Calculated properties

Task: estimate the DFT-r2SCAN result for La incorporated on the Hf sublattice complexed with a Si antisite on the Hf site in zircon-type HfSiO4 (charge -1, atom: Si with 5 O at 1.72 to 1.84 Å, part of the defect).
Answer: ground-state partial charge on silicon from Bader analysis 3.21 e and defect-induced change in the Bader charge on silicon 0.02 e

Q: What does binary-encounter-Bethe (BEB) theory on G0W0 levels//ωB97X-D3(BJ) give for gaseous BeCl2 (name: beryllium dichloride) (remark: not checked against measurements)?
A: The total electron-impact ionization cross section at 15 eV is 0.885 Å², the total electron-impact ionization cross section at 20 eV is 3.07 Å², the total electron-impact ionization cross section at 30 eV is 5.84 Å², the total electron-impact ionization cross section at 50 eV is 7.94 Å², the total electron-impact ionization cross section at 70 eV is 8.24 Å² and the total electron-impact ionization cross section at 100 eV is 7.84 Å².

Q: What does DFT-r2SCAN give for La on Zr's site next to interstitial H in HfZrO4 in Pc (polar orthorhombic phase, Hf and Zr in alternate (001) planes, charge -2) (remark: such values missed their lab check)?
A: The O 1s BE(defective) − BE(pristine), initial state only, single atom, higher-valued of 2 kinds of site at 3.1 Å from the defect centre is -0.16 eV, the O 1s EB(defective) − EB(pristine), initial state only, single atom, 3rd highest value of 3 kinds of site at 3.3 Å from the defect centre is -0.49 eV, the initial-state O 1s core-level binding energy shift relative to the pristine crystal for an atom 3.3 Å from the defect center (2nd highest value among 3 inequivalent site types at that distance) is -0.43 eV, the O 1s binding energy shift from the defect-free crystal in the initial-state approximation, for one atom 3.3 Å from the defect centre (highest value of 3 site types at this distance) is -0.33 eV, the initial-state ΔBE(O 1s) vs. defect-free crystal (single atom at r = 3.4 Å from defect center) is -0.11 eV and the initial-state ΔBE(O 1s) vs. defect-free crystal (single atom at r = 3.5 Å from defect center) is -0.55 eV.

Q: What does HSE06 ΔSCF on r²SCAN+rVV10 geometries give for a surface Hf atom (bonded to 6 O, and to F of the adsorbate; 1.3 Å below the adsorbate-free surface's top heavy atom) beside reacted CF2 (split into CF (on Hf and O) and F (on Hf)) on bare monoclinic HfO2(-111) (coverage 0.76 per nm²) (remark: its lab check passed, but had no case like this; other products may be lower; less sure for a transition metal in a compound)?
A: The ΔBE(Hf 4f7/2) vs. the substrate peak is -0.12 eV.

Q: What does DD-RSH-CAM give for a Pd interstitial defect in ZrSiO4 in I41/amd, no. 141 (remark: a lower state may be missing; this method missed its lab check on levels)?
A: The ZPL position for electron capture by a center of charge +2 is 4.73 eV, the Franck–Condon shift for electron capture at charge +2 is 1.47 eV, the mean energy of the phonons coupled to electron capture by a center of charge +2 is 68 meV, the lower limit on the Huang–Rhys factor for electron capture by a center of charge +2 is 21.4, the classical ΔEb for nonradiative electron capture at charge +2 is 1.82 eV and the PL band maximum ħω_max for radiative capture of a CBM electron in charge state +2 is 3.27 eV.

Task: estimate the DD-r²SCAN result for interstitial Al in alpha-Al2O3 (total magnetization (μB): 1 for q = 0, 0 for q = -1, metastable minimum for q = 0) (remark: from an extrapolated curve; such barriers missed their lab check, and real ones can be far lower).
Answer: classical electron capture barrier at charge 0 from the configuration coordinate diagram 0.00 eV

Q: What does optB88-vdW//rev-vdW-DF2 give for *CH3OH → *CH2OH + *H on CO*-precovered Rh(211), 9.4 CO* nm⁻² (slab area 1.07 × 10⁻¹⁴ cm² per cell) (remark: the same calculation in rev-vdW-DF2 missed its lab check on clean surfaces' barriers; the barrier may be far too high, as the path may not begin at the reactant's lowest pose)?
A: The Ea from the adsorbed reactant is 1.07 eV, the reverse barrier referenced to the products adsorbed separately is 0.26 eV and the coverage-induced shift of the transition-state energy from its clean-surface value, both relative to the gas phase is 0.61 eV.

Q: What does HISS give for Cl on O's site in amorphous In-Zn oxide (In:Zn = 1:5) (at an O site originally bonded to In at 2.04 Å, In at 2.08 Å, In at 2.13 Å, Fermi level at the conduction band minimum, against ½Cl2 and ½O2) (remark: a learned potential made the glass; not checked against measurements; one site in one model; the ion has left its site, so it's more like an interstitial near a neutral vacancy)?
A: The ΔEf (charge -1) is 1.76 eV.

Q: What does r²SCAN+rVV10 give for the etch step (*N)(*O)2Si(OH) + H2O(g) + H2O(g) → (*N)(*O)Si(OH)2 + *OH + H2O(g) (H2O breaking the Si-O back bond, with a second H2O as the proton's relay) on amorphous Si2N2O with 1.7 NH2, 3.4 OH and 3.4 NH per nm² (at the Si that starts bonded to O at 1.62, O at 1.63, O at 1.63 and N at 1.71 Å, whose 1.63 Å bond breaks, 1.18 nm² cell) (remark: its edge-sharing tetrahedra may be unusually reactive; one patch of a glass that a learned potential made; one site of one small amorphous model; the surface is metastable, as it has a lower form)?
A: The Si–O distance of the newly created bond at the product geometry is 1.65 Å and the O–H distance of the newly created bond at the product geometry is 0.97 Å.

Task: estimate the harmonic transition-state theory on rev-vdW-DF2 result for the Rh(CH2CHCH2)(CO)2* → Rh(CH2CHCH2)(CO)* + CO* reaction on Si-precovered (12.6 Si/nm²), Si-terminated RhSi(011) of MnP type with axes b < a < c (slab area 1.58 × 10⁻¹⁴ cm² per cell) (remark: this method missed its lab check on clean surfaces' barriers; an adsorbed state may be short-lived; the barrier may be too high, as the path starts above the reactants' lowest state; the search may have missed a lower arrangement of the layer; may be too fast, as any rise to the separated fragments isn't counted).
Answer: log10(kf/s⁻¹) at 200 °C 2.4, log10(kf/s⁻¹) at 300 °C 4.1 and log10(kf/s⁻¹) at 400 °C 5.3

Task: estimate the r²SCAN on a learned potential's geometries result for an extra C atom in amorphous Ru72B28 (mean over cells) (remark: a learned potential made the glass; too high, as those sites weren't relaxed in DFT).
Answer: median site-energy offset above the most stable site, excluding it 1.68 eV

Q: What does ωB97M-V/SMD//B3LYP-D4 give for INT2 of the aqueous Br2 oxidation of the Ga-Sb bond in the Ga(OH)2(H2O)-SbH2 cluster model of GaSb (3 further explicit waters, etchant at 1 mol/L, multistep oxidation; at this point: with the bond whole and no new group other than water on the metal after the oxidant has split)?
A: The Ga–Sb(leaving group) Wiberg bond index is 0.62, the IAO charge on the central Ga atom is 1.20 e and the intrinsic atomic orbital (IAO) charge of the departing antimony is 0.79 e.